Calculated properties

Compound & Case & Functional & Remark & Ruthenium 3d5/2 electron binding energy below the Fermi level after calibration against a single experimental peak [eV] & Ru 3d5/2 chemical shift referenced to the substrate's own Ru 3d5/2 line [eV] \\
\hline
Ru(0001)-(2×2) with 0.25 ML of O in hcp sites & surface Ru atom (bonded to O and 9 Ru, and to C and Ru of the adsorbate; 1.1 Å below the adsorbate-free surface's top heavy atom; one of 2 alike) beside reacted RuCpEt(CO)2 (split into C7H5O2Ru (on Ru) and C2H5 (on Ru)), surface coverage 0.99 nm⁻² & RPBE ΔSCF on r2SCAN+rVV10 geometries & its lab check passed, but had no case like this; other products may be lower & 280.18 & 0.18 \\